ScGe (scandium monogermanide) (space group #63) was studied in r2SCAN meta-GGA, where its magnetic moment equals 0.00 μB/atom. Cs<sub>2</sub>S<sub>3</sub> (dicesium trisulfide) (space group #36) was studied in r2SCAN+rVV10, where its magnetic moment equals 0.00 μB/atom.